Compound, System, Method, Remark, Result
amorphous Ga-Zn oxide (Ga:Zn = 1:5), "Zn atom (bonded to 3 O; to 4 O without the defect; 3.60 Å from the defect) at an O vacancy (charge +2; the missing O was bonded to 1 Ga and 3 Zn; nearest metals Zn at 2.0 Å, Zn at 2.4 Å, Zn at 2.6 Å, Ga at 2.6 Å and Zn at 3.0 Å)", DFT-r2SCAN, such values missed their lab check; a learned potential made the glass, ⁶⁷Zn C_Q 48.4 MHz; electric field gradient asymmetry parameter 0.24
amorphous indium-zinc oxide (1:5 In:Zn), "Zn atom (bonded to 3 O; to 4 O without the defect; 2.35 Å from the defect) at an O vacancy with one H 2.3 Å away (charge -1; as H on metal; the missing O was bonded to 1 In and 4 Zn; the metals nearest to the vacant site are Zn at 1.5 Å, Zn at 1.7 Å, Zn at 2.0 Å, Zn at 2.4 Å and In at 2.4 Å)", HSE06 on r2SCAN geometries, "such values missed their lab check; a learned potential made the glass; it may ionize in a larger cell; metals trap two of the electrons, and in HSE06 such forms are almost never as stable as charge +1", ⁶⁷Zn C_Q 32.8 MHz
amorphous Ga-Zn oxide (Ga:Zn = 1:1), "Zn atom (neighbours O at 1.92, 2.03 and 2.07 Å; H at 1.60 Å; nearest metal Zn at 2.56 Å; 1.6 Å from the defect) at interstitial H (charge -1; as H on metal; nearest metals Zn at 1.6 Å, Zn at 1.8 Å, Ga at 2.9 Å, Zn at 3.2 Å and Zn at 3.3 Å)", HSE06 on r2SCAN geometries, such values missed their lab check; a learned potential made the glass; usually not the lowest form at this charge, ⁶⁷Zn C_Q -24.8 MHz; electric field gradient asymmetry parameter 0.37
amorphous indium-zinc oxide (1:2 In:Zn), "Zn atom (bonded to 4 O; 3.73 Å from the defect) at interstitial H (charge +1; as a hydroxyl; nearest metals Zn at 2.3 Å, Zn at 2.5 Å, Zn at 2.5 Å, In at 2.6 Å and Zn at 2.7 Å)", DFT-r2SCAN, such values missed their lab check; a learned potential made the glass, ⁶⁷Zn C_Q 14.7 MHz; electric field gradient asymmetry parameter 0.64
"amorphous multicomponent oxide with In, Ga and Zn cations in a mole ratio of 1:3:6", "Zn atom (bonded to 4 O; 3.44 Å from the defect) at an O vacancy holding one H (charge +1; as H on metal; the missing O was bonded to 1 Ga and 3 Zn; nearest metals Ga at 1.7 Å, Zn at 2.0 Å, Zn at 2.1 Å, Zn at 2.6 Å and Zn at 3.4 Å)", DFT-r2SCAN, such values missed their lab check; a learned potential made the glass, ⁶⁷Zn C_Q 17.5 MHz; electric field gradient asymmetry parameter 0.84
amorphous gallium-zinc oxide (1:2 Ga:Zn), "Zn atom (bonded to 4 O; 3.95 Å from the defect) at an O vacancy holding one H (charge +1; as H on metal; the missing O was bonded to 1 Ga and 2 Zn; nearest metals Ga at 1.8 Å, Zn at 1.9 Å, Zn at 2.6 Å, Zn at 3.4 Å and Ga at 3.4 Å)", HSE06 on r2SCAN geometries, such values missed their lab check; a learned potential made the glass, ⁶⁷Zn C_Q 16.1 MHz